Computed values

Crystal	Functional	Remark	Migration barrier of the pair of substitutional Al and a vacancy on Ir sites [eV]
Al diffusion in bulk Ir	DFT-PBEsol	the same calculation in r2SCAN missed its lab check	2.60